Calculated properties

Crystal & Symmetry & System & Theory & Distance from sulfur to the furthest atom in its first coordination sphere [Å] & Average strain perpendicular to the loading direction [%] \\
\hline
Pb₄SSeTe₂ & C2/m & [100] axis strained uniaxially by +1.5% & DFT-LDA & 2.967 & -0.511 \\